[HSE] rutile TiO₂, Tc_Ti, charge -1, spin 1, about D2h symmetry, nucleus: Ti with 6 O at 1.86 to 2.05 Å, 2.84 Å from the atom with the most spin, mean of 2 alike (remark: hardly checked against measurements for such a metal; much of the isotropic part may be the PAW potential's error; the orbital term is left out, and may be large): ⁴⁷Ti isotropic hyperfine coupling constant = -1.04 MHz